DFT results

bare Si(100), with buckled dimers (p(2×2)), one impact of a neutral 25 eV F atom, incident along the normal, on a line that passes 1.79 Å from Si at the top and 0.84 Å from Si 1.4 Å below the top, slab at 0 K, at the moment of the greatest force on the projectile
functional: PBEsol on r²SCAN geometries
remark: not checked against measurements; one trajectory, not a mean
potential energy U, with U = 0 for the slab at rest and the projectile infinitely far away: 4.62 eV